* NaV(HPO4)2 (C2/c): r2SCAN+U C44 22.9 GPa, C55 31.2 GPa, C66 61.1 GPa, C15 3.5 GPa, C25 0.5 GPa, C35 0.4 GPa
* Cu₂HgSiSe₃S (Cm, No. 8): r²SCAN C46 -0.7 GPa
* Fe₂As₃S (Pm, No. 6): r²SCAN C44 87.9 GPa, C55 143 GPa, C66 138 GPa, C15 6.0 GPa, C25 3.2 GPa, C35 -4.6 GPa
* C13H16Ru (P-1): r2SCAN+rVV10 C24 -0.4 GPa, C25 0.5 GPa, C26 -2.4 GPa, C34 -1.5 GPa, C35 -2.0 GPa, C36 0.3 GPa